Calculated properties

orthorhombic HfPbSe3 (Amm2) / HSE / calculated direct gap Eg,dir 1.645 eV / median of the optical transition energies 4.010 eV
rhombohedral Sn5STe4 (R-3m), (10-10) biaxial strain, ε = +1% / r²SCAN / lattice strain perpendicular to the (10-10) planes -0.822 %
monoclinic C6H2F4O2 (P21/c) / HSE06+D3(BJ) / V/N 11.0 Å³/atom
rhombohedral WTa3B3 (R3m), uniaxial strain ∥ [0001]: +2.25% / r²SCAN+rVV10 / calculated band gap Eg 0.00 eV
Ba2BiBr (R-3m) / HSE / a 5.067 angstrom / cell parameter along the c axis 23.68 angstrom / crystallographic density Dx 5.332 g/cc / average nearest-neighbor distance 3.494 angstrom
NiZnSi6N6 (Fm-3m) / HSE / V/N 28.9 Å³/atom
triclinic C10H6F6N2O2 (P-1), at p = 4 GPa / rVV10 / effective mass of electrons 1.73 m_e
orthorhombic Zn2Cd3Se4Te (Imm2) / LDA / V/N 25.9 Å³/atom